Simulation summary

Crystal  Symmetry  Case  Method  Remark  Result
a 2-atom Sb cluster on bare Si(100), with buckled dimers (p(2×2))  -  lowest form found, unreacted with the surface  r2SCAN+rVV10  this method missed its lab check; the intact adatom is only metastable  energy gain per atom on clustering of isolated adatoms (positive if clustering is favorable) 0.76 eV; E$_{detach}$ (one atom to an isolated adatom) 1.51 eV
β-Ga2O3  C2/m  S on O's site next to a vacancy of Ga, in its lowest form at each charge  r²SCAN  not checked against measurements  relaxation volume for q = -3, E$_F$ at the VBM 8.5 Å3; relaxation volume in charge state -3 with the Fermi level at the conduction band minimum -13.2 Å3; dΔE_f/dε for (001) in-plane biaxial strain (positive in tension), q = -3, ε$_F$ = 0 at the VBM 38 meV/%; dE^f/dε under [100] uniaxial tension, charge state -3, E$_F$ = E$_V$ -64 meV/%
(0001) face of beta-Si$_3$N$_4$ carrying 6.0 NH$_2$ sites and 6.0 NH sites per nm²  -  band of the antisymmetric Hf-N stretch of NH2 bonded to Hf (mixed with the rock of NH2 bonded to Hf; the lower in wavenumber of 2 such; one mode per cell) at the reacting site after the step N-H* + N-Hf(NH2)3* → (N)2Hf(NH2)2* + NH3 (earlier: HfCl4 binds at N-H and loses Cl as HCl, then NH3 replaces the grafted group's Cl with NH2, releasing HCl (three times)), cell area 1.5 nm²  PBEsol  not checked against measurements; the product may have lower forms; rough, from few k-points  integrated IR absorption intensity per cell, summed over both in-plane polarisations 84 km/mol
intermediate in the aqueous cleavage of the Si-Si bond of SiH(SiH3)F-SiH3 (a cluster model of silicon) by acid hydrolysis with H3O⁺  -  3 further explicit waters, etchant at 1 mol/L, associative path; at this point: adduct  B3LYP-D4/C-PCM  -  internuclear distance of the scissile Si–Si bond to the leaving group 2.346 Å; interatomic distance between Si and O in the new bond 2.341 Å; angle subtended at the central atom by the added group and the leaving group 81 °
amorphous In-Ga oxide (In:Ga = 2:1)  -  O atom (bonded to 4 In; 4.00 Å from the defect) at interstitial H (charge +1; as a hydroxyl; nearest metals In at 2.4 Å, In at 2.4 Å, In at 3.0 Å, Ga at 3.1 Å and Ga at 3.1 Å)  r²SCAN  not checked against measurements; a learned potential made the glass; without the cell's charged background, about 0.2 eV higher per unit of positive charge; with the core hole its sign may differ  ΔE$_B$(O 1s, initial state) with respect to the pristine-film O average 0.31 eV; initial-state ΔBE(O 1s) vs. the same atom without the defect -0.03 eV
a single Co adatom on Mo(110) with Bi in a quarter of its top layer  -  -  r2SCAN+rVV10  a lower site may have been missed; the adatom is metastable, as it's lower once it enters or rearranges the surface; functionals disagree on its spin; the added element's arrangement is assumed  energy change for site exchange with a surface atom -1.858 eV
amorphous indium-zinc oxide (2:1 In:Zn)  -  In atom (neighbours O at 2.02, 2.10 and 2.30 Å; H at 1.90 Å; nearest metal In at 3.06 Å; 1.77 Å from the defect) at an O vacancy holding one H (charge 0; as H on metal; the missing O was bonded to 3 In; nearest metals In at 1.8 Å, In at 2.3 Å, In at 2.3 Å, Zn at 3.1 Å and In at 3.5 Å)  r²SCAN  a learned potential made the glass; it may ionize in a larger cell; this form is never the stable one in HSE06  s-projected atomic spin population (PAW sphere) 0.025 electrons; α minus β p-electron population in the atom's PAW sphere 0.044 electrons; l = 2 spin population in the atom's PAW augmentation sphere 0.011 electrons
slab of Al$_{0.25}$Ga$_{0.75}$N with Si$_3$N$_4$-covered polar faces  -  Al atom (bonded to 3 N at 1.80 to 2.06 Å and 1 Si at 2.55 Å; 2.7 Å from the defect's centre; 0.6 Å into the Al0.25Ga0.75N from the interface at the N face (000-1) of Al0.25Ga0.75N) at an N vacancy (charge -1; 3.3 Å into the Al0.25Ga0.75N from the interface at the N face (000-1) of Al0.25Ga0.75N) in a stack  PBEsol ΔSCF on HSE06 geometries  atoms' shifts narrowly missed their lab check; one small model of the interface; the frozen core made Al's shifts 12% off in test molecules  Al 2p chemical shift relative to the same atom in the absence of the defect -0.90 eV; Al 2p initial-state shift referenced to the same atom without the defect -0.69 eV; final-state contribution to the Al 2p core-level shift relative to the same atom without the defect -0.21 eV
hexagonal GaN  -  complex of an Al substitutional on Ga and a Si substitutional on Ga (Al$_\text{Ga}$–Si$_\text{Ga}$), charge +1, Cs symmetry, local vibrational mode: the 6th highest of 9 found about its light atoms, in a phonon gap  r²SCAN  its lab check passed, but had no case like this; further local modes may be missing  vibrational frequency in the harmonic approximation 402 1/cm; harmonic vibrational frequency with silicon-30 substituted for the defect's silicon-28 atom 399 1/cm
atomic Al adsorbed on Al-terminated γ-TiAl(110) precovered with 15.3 Al per nm²  -  surface cell area 1.37 nm²  rev-vdW-DF2  -  shortest Al_ads–Al_surf distance 2.69 Å
anatase TiO2 with 1 In for Ti and 1 Ta for Ti in 16 formula units  -  lowest arrangement found, stress-free, space group Pm, the ideal anatase cell's axes a ≤ b, single domain at 0 K and fixed strain  r2SCAN+rVV10 with PBEsol's Born charges and ε∞  this method missed its lab check; functionals disagree on whether it's polar  differential permittivity along b averaged over fields from −1 to +1 MV/cm 63.0; field-induced polarization along b at 1 MV/cm 5.49 μC/cm²; charged energy density for a b-axis field of 1 MV/cm 2.69 J/cm³
splitting of surface-bound Si$_2$H$_6$ into adsorbed SiH$_3$SiH$_2$ and one hydrogen adatom on the silicon-terminated (10-12) face of NbSi$_2$ precovered with 6.5 bromine atoms per square nanometer  -  surface cell area 1.53 nm²  r2SCAN+rVV10//rev-vdW-DF2  the same calculation in rev-vdW-DF2 missed its lab check on clean surfaces' barriers; the surface itself rearranges; an adsorbed state may be short-lived; the saddle has no imaginary mode on a rigid slab; DFT didn't follow the whole path  forward barrier E$_a$,fwd, referenced to the adsorbed reactant 0.70 eV